DFT results

crystal & system & functional & remark & core-level Al 2p3/2 binding energy (from the vacuum level of the adsorbate-free surface, calibrated to one measured line) [eV] \\
\hline
hydroxylated (0001) surface of α-Al$_2$O$_3$ with a bridging OH density of 15.3 nm⁻² & Al atom (in C4H10AlO3; bonded to 2 C and O, and to 2 O of the surface) of the adsorbed product of the step O-AlEt2* + O3 → O-AlEt(CH2CH2-OOOH)* (earlier: AlEt3 monomer binds at O-H and loses Et as C2H6), θ = 0.73 nm⁻² & r2SCAN ΔSCF on r2SCAN+rVV10 geometries & its lab check passed, but had no case like this; its calibration, in a metal, may not carry over; the product may have lower forms & 77.21 \\